crystal & space group & system & functional & result \\
\hline
ordered In$_{0.5}$Ga$_{0.25}$Al$_{0.25}$N & Cm, No. 8 & +2.25% uniaxial strain along [100] & BLYP & harmonic average of the effective mass of holes over crystal directions 0.299 m0 \\
β-PbO2 & P42/mnm & -2% uniaxial strain along [001] & PBE & lowest q = 0 optical phonon frequency ν$_{opt}$ (minus sign if imaginary) 32.84 cm⁻¹ \\
TiMgS$_3$ & P1, No. 1 & - & MACE-MPA-0 (machine-learned potential) & cell volume per atom 20.2 Å³ per atom \\
InB$_2$P$_3$ & R3, No. 146 & -1% biaxial strain in the (11-20) plane & MACE-MPA-0+D3(BJ) (machine-learned potential) & cell volume per atom 15.3 Å³ per atom \\